{"compound": "a-InGaZnO4 at a low density of 4.75 g/cm³", "system": "In atom (with a share of the trapped electrons; neighbours O at 2.28 and 2.30 Å; nearest metal Zn at 3.41 Å; 3.56 Å from the defect) at interstitial H (charge -1; as a hydroxyl; nearest metals Ga at 2.3 Å, In at 2.6 Å, Zn at 3.0 Å, Ga at 3.1 Å and In at 3.1 Å)", "method": "DFT (r2SCAN)", "remark": "a learned potential made the glass; metals trap two of the electrons, and in HSE06 such forms are almost never as stable as charge +1", "ns(defect) − ns(no defect) within the same atom's sphere": 0.43}
{"compound": "amorphous oxide with a metal composition of In:Ga:Zn = 3:2:1", "system": "In atom (with a share of the trapped electrons; neighbours O at 2.03, 2.22, 2.24 and 2.27 Å; nearest metal Ga at 2.69 Å; 1.77 Å from the defect) at an O vacancy (charge 0; the missing O was bonded to 3 In and 1 Ga; nearest metals Ga at 1.4 Å, In at 1.8 Å, In at 2.3 Å, In at 2.9 Å and Ga at 3.7 Å)", "method": "DFT (r2SCAN)", "remark": "a learned potential made the glass; the structure isn't a minimum in HSE06", "ns(defect) − ns(no defect) within the same atom's sphere": 0.09}
{"compound": "amorphous oxide with a metal composition of In:Ga:Zn = 10:1:1", "system": "In atom (with a share of the trapped electrons; neighbours O at 2.12, 2.14, 2.15 and 2.21 Å; nearest metal In at 2.90 Å; 1.83 Å from the defect) at an O vacancy (charge 0; the missing O was bonded to 2 In and 1 Ga; nearest metals In at 1.7 Å, In at 1.8 Å, Ga at 2.2 Å, In at 3.6 Å and Zn at 3.8 Å)", "method": "DFT (r2SCAN)", "remark": "a learned potential made the glass; it may ionize in a larger cell", "ns(defect) − ns(no defect) within the same atom's sphere": 0.07}
{"compound": "amorphous oxide with a metal composition of In:Ga:Zn = 1:2:1", "system": "Ga atom (with a share of the trapped electrons; neighbours O at 1.84, 1.86 and 1.91 Å; nearest metal Zn at 2.57 Å; 1.65 Å from the defect) at an O vacancy (charge 0; the missing O was bonded to 2 Ga and 1 Zn; nearest metals Zn at 1.6 Å, Ga at 1.6 Å, Ga at 1.6 Å, Ga at 3.1 Å and Ga at 3.3 Å)", "method": "DFT (r2SCAN)", "remark": "a learned potential made the glass", "ns(defect) − ns(no defect) within the same atom's sphere": 0.05}
{"compound": "amorphous InGaO_x (In/Ga = 3/1)", "system": "In atom (with a share of the trapped electrons; neighbours O at 2.12, 2.22, 2.24, 2.27 and 2.61 Å; nearest metal In at 2.79 Å; 5.37 Å from the defect) at an O vacancy holding one H (charge -1; as H on metal; the missing O was bonded to 3 In and 1 Ga; nearest metals Ga at 1.6 Å, In at 2.3 Å, In at 2.6 Å, In at 3.0 Å and In at 3.6 Å)", "method": "DFT (r2SCAN)", "remark": "a learned potential made the glass; it may ionize in a larger cell; metals trap two of the electrons, and in HSE06 such forms are almost never as stable as charge +1", "ns(defect) − ns(no defect) within the same atom's sphere": 0.12}
{"compound": "amorphous InGaO_x (In/Ga = 1/1)", "system": "In atom (with a share of the trapped electrons; neighbours O at 2.09, 2.10, 2.19 and 2.21 Å; nearest metal Ga at 2.97 Å; 1.91 Å from the defect) at an O vacancy (charge 0; the missing O was bonded to 2 In and 1 Ga; nearest metals Ga at 1.7 Å, In at 1.9 Å, In at 2.0 Å, Ga at 3.7 Å and In at 3.7 Å)", "method": "DFT (r2SCAN)", "remark": "a learned potential made the glass; the structure isn't a minimum in HSE06", "ns(defect) − ns(no defect) within the same atom's sphere": 0.06}
{"compound": "amorphous In-Ga-Zn oxide (In:Ga:Zn = 2:3:1)", "system": "Ga atom (with a share of the trapped electrons; neighbours O at 1.92, 1.92, 1.96 and 2.02 Å; nearest metal Ga at 2.65 Å; 2.22 Å from the defect) at an O vacancy holding one H (charge -1; as H on metal; the missing O was bonded to 1 In and 2 Ga; nearest metals Ga at 2.0 Å, In at 2.1 Å, Ga at 2.2 Å, Ga at 2.6 Å and Ga at 3.4 Å)", "method": "DFT (r2SCAN)", "remark": "a learned potential made the glass; it may ionize in a larger cell; metals trap two of the electrons, and in HSE06 such forms are almost never as stable as charge +1", "ns(defect) − ns(no defect) within the same atom's sphere": 0.06}
{"compound": "amorphous oxide with a metal composition of In:Ga:Zn = 3:1:1", "system": "In atom (with a share of the trapped electrons; neighbours O at 2.08, 2.16 and 2.18 Å; nearest metal Ga at 2.69 Å; 3.93 Å from the defect) at interstitial H (charge -1; as a hydroxyl; nearest metals In at 2.4 Å, In at 2.5 Å, In at 2.9 Å, Ga at 2.9 Å and Ga at 3.3 Å)", "method": "DFT (r2SCAN)", "remark": "a learned potential made the glass; metals trap two of the electrons, and in HSE06 such forms are almost never as stable as charge +1", "ns(defect) − ns(no defect) within the same atom's sphere": 0.14}
{"compound": "amorphous GaZnO_x (Ga/Zn = 1/1)", "system": "Zn atom (with a share of the trapped electrons; neighbours O at 2.01, 2.20 and 2.27 Å; nearest metal Zn at 2.49 Å; 2.59 Å from the defect) at interstitial H (charge -1; as a hydroxyl; nearest metals Zn at 2.5 Å, Ga at 2.6 Å, Zn at 2.6 Å, Zn at 2.6 Å and Zn at 2.6 Å)", "method": "DFT (r2SCAN)", "remark": "a learned potential made the glass; it may ionize in a larger cell; metals trap two of the electrons, and in HSE06 such forms are almost never as stable as charge +1; includes a lasting rearrangement of the glass", "ns(defect) − ns(no defect) within the same atom's sphere": 0.10}
{"compound": "amorphous oxide with a metal composition of In:Ga:Zn = 2:1:2", "system": "Ga atom (with a share of the trapped electrons; neighbours O at 1.88, 1.90 and 1.92 Å; nearest metal In at 2.59 Å; 2.57 Å from the defect) at an O vacancy holding one H (charge -1; as H on metal; the missing O was bonded to 2 Ga and 1 Zn; nearest metals Zn at 1.7 Å, Ga at 1.8 Å, Ga at 2.6 Å, Zn at 2.9 Å and In at 3.2 Å)", "method": "DFT (r2SCAN)", "remark": "a learned potential made the glass; it may ionize in a larger cell; metals trap two of the electrons, and in HSE06 such forms are almost never as stable as charge +1; includes a lasting rearrangement of the glass", "ns(defect) − ns(no defect) within the same atom's sphere": 0.10}
{"compound": "amorphous oxide with a metal composition of In:Ga:Zn = 2:1:1", "system": "In atom (with a share of the trapped electrons; neighbours O at 2.14, 2.23, 2.23 and 2.54 Å; nearest metal Ga at 2.80 Å; 1.75 Å from the defect) at an O vacancy holding one H (charge -1; as H on metal; the missing O was bonded to 2 In and 1 Ga; nearest metals Ga at 1.5 Å, In at 1.7 Å, In at 2.3 Å, Ga at 3.8 Å and In at 3.9 Å)", "method": "DFT (r2SCAN)", "remark": "a learned potential made the glass; metals trap two of the electrons, and in HSE06 such forms are almost never as stable as charge +1", "ns(defect) − ns(no defect) within the same atom's sphere": 0.15}
{"compound": "amorphous oxide with a metal composition of In:Ga:Zn = 1:3:6", "system": "Zn atom (with a share of the trapped electrons; neighbours O at 1.96, 1.98 and 2.03 Å; nearest metal Ga at 2.52 Å; 1.53 Å from the defect) at an O vacancy (charge 0; the missing O was bonded to 1 Ga and 3 Zn; nearest metals Zn at 1.5 Å, Ga at 1.5 Å, Zn at 2.0 Å, Zn at 2.3 Å and Zn at 3.4 Å)", "method": "DFT (r2SCAN)", "remark": "a learned potential made the glass", "ns(defect) − ns(no defect) within the same atom's sphere": 0.05}
{"compound": "amorphous GaZnO_x (Ga/Zn = 1/5)", "system": "Zn atom (with a share of the trapped electrons; neighbours O at 1.99, 1.99 and 2.04 Å; nearest metal Ga at 2.41 Å; 4.89 Å from the defect) at an O vacancy holding one H (charge -1; as H on metal; the missing O was bonded to 1 Ga and 2 Zn; nearest metals Zn at 1.8 Å, Zn at 2.1 Å, Zn at 2.7 Å, Zn at 2.7 Å and Ga at 2.9 Å)", "method": "DFT (r2SCAN)", "remark": "a learned potential made the glass; metals trap two of the electrons, and in HSE06 such forms are almost never as stable as charge +1", "ns(defect) − ns(no defect) within the same atom's sphere": 0.10}
{"compound": "amorphous oxide with a metal composition of In:Ga:Zn = 4:2:3", "system": "In atom (with a share of the trapped electrons; neighbours O at 2.11, 2.12, 2.17 and 2.20 Å; nearest metal Zn at 2.60 Å; 2.17 Å from the defect) at an O vacancy holding one H (charge -1; as H on metal; the missing O was bonded to 1 In, 1 Ga and 2 Zn; nearest metals Zn at 1.6 Å, In at 2.0 Å, In at 2.2 Å, Zn at 2.3 Å and Ga at 3.0 Å)", "method": "DFT (r2SCAN)", "remark": "a learned potential made the glass; it may ionize in a larger cell; metals trap two of the electrons, and in HSE06 such forms are almost never as stable as charge +1", "ns(defect) − ns(no defect) within the same atom's sphere": 0.07}
{"compound": "amorphous oxide with a metal composition of In:Ga:Zn = 1:1:2", "system": "In atom (with a share of the trapped electrons; neighbours O at 2.14, 2.14 and 2.29 Å; nearest metal Zn at 2.63 Å; 3.89 Å from the defect) at interstitial H (charge -1; as a hydroxyl; nearest metals Zn at 2.3 Å, Zn at 2.4 Å, In at 2.5 Å, Zn at 2.8 Å and Zn at 3.1 Å)", "method": "DFT (r2SCAN)", "remark": "a learned potential made the glass; metals trap two of the electrons, and in HSE06 such forms are almost never as stable as charge +1", "ns(defect) − ns(no defect) within the same atom's sphere": 0.23}
{"compound": "a-Ga2O3", "system": "Ga atom (with a share of the trapped electrons; neighbours O at 1.88, 1.94 and 1.95 Å; nearest metal Ga at 2.41 Å; 3.75 Å from the defect) at interstitial H (charge -1; as a hydroxyl; nearest metals Ga at 2.2 Å, Ga at 2.7 Å, Ga at 3.0 Å, Ga at 3.2 Å and Ga at 3.3 Å)", "method": "DFT (r2SCAN)", "remark": "a learned potential made the glass; metals trap two of the electrons, and in HSE06 such forms are almost never as stable as charge +1; includes a lasting rearrangement of the glass", "ns(defect) − ns(no defect) within the same atom's sphere": 0.16}